When raspite-type PbWO₄(001) surface is calculated with the study of adsorption in HSE06 (starting from r2SCAN's structures), the ΔE_ads(OH) at the HSE06 level is 2.46 eV.

We ran DFT-r2SCAN on tetragonal AgCuCdSnSe₄(103) surface (space group I-4) and found that its surface energy σ is 0.44 J m⁻².

When monoclinic Li₂Nb₄O₁₁ (space group C2/c) is calculated with DFT-HSE06, the computed smallest direct gap is 4.37 eV and the computed band gap with SOC is 4.11 eV.

When cubic Al₄GeS₄ (space group F-43m) is calculated with DFT-HSE06, the computed smallest direct gap is 3.70 eV and the computed band gap with SOC is 3.66 eV.